Simulation summary

Q: What does PBEsol give for the (100) surface plane of Ni$_4$As$_3$Bi in Imm2 (slab thickness = 5.5 Å)?
A: The work function is 4.62 eV.

Q: What does r2SCAN+rVV10 give for the (010) surface plane of TaW$_2$CN$_2$ in Amm2 (slab thickness = 8.8 Å) (remark: doubtful: it includes the strain energy of another functional's geometry)?
A: The surface energy is 3.04 J/m2.

Q: What does AM05 give for the (001) surface plane of ordered Sn$_{0.5}$Ge$_{0.5}$O$_2$ in P$\bar{4}$2$_1$m (slab thickness = 12.2 Å)?
A: The work function is 5.71 eV.

Task: estimate the PBE+D3(BJ) result for substitutional lead on the bismuth site (PbBi) in BiSb$_3$SeTe$_5$ in Cm (1 out of 4).
Answer: lattice constant a 7.349 Å, lattice constant b 4.243 Å, lattice constant c 19.95 Å, mean distance from the doped site to its 6 nearest neighbours 3.164 Å and change in volume per atom -0.557 %

Task: estimate the LDA result for substitutional arsenic on the sulfur site (AsS) (site 2 of 2) in ordered InSe$_{0.5}$S$_{0.5}$ in Pm (1 out of 8) (remark: doubtful: it includes the strain energy of another functional's geometry).
Answer: substitution energy 1.69 eV

Task: estimate the PBE+D3(BJ) result for a sheet of ScSbSeTe2 in R3m (1 layer) (remark: doubtful).
Answer: electron affinity 4.83 eV

Task: estimate the revPBE+D3(BJ) result for the (11$\bar{2}$0) surface plane of Al$_2$NP in P3m1 (slab thickness = 8.7 Å).
Answer: ionization energy 5.08 eV

Q: What does PBE+D4 give for the (010) surface plane of InAl$_4$P$_3$As$_2$ in Cm (slab thickness = 4.0 Å)?
A: The ionization energy is 5.91 eV.

Task: estimate the PET-OMat-S (machine-learned potential) result for InGa$_3$SbAs$_3$ in Amm2.
Answer: volume 26.9 Å³/atom

Q: What does r2SCAN give for CuNiZn$_2$S$_8$ in P$\bar{1}$?
A: The density is 4.285 g/cm³, the mean distance to the nearest neighbour is 2.175 Å, the lattice constant a is 5.759 Å, the lattice constant b is 5.840 Å, the lattice constant c is 5.870 Å and the mean distance from Ni to its 6 nearest neighbours is 2.366 Å.

Q: What does r2SCAN give for a neutral Ru-on-Al antisite in RuAl2 in I4/mmm (under -0.5% of biaxial strain in the (001) plane, 27-atom cell, Ru-rich) (remark: doubtful: it includes the strain energy of another functional's geometry)?
A: The formation energy is 0.66 eV.

Task: estimate the PBEsol result for CoCuSn2 in P-3m1.
Answer: volume 17.3 Å³/atom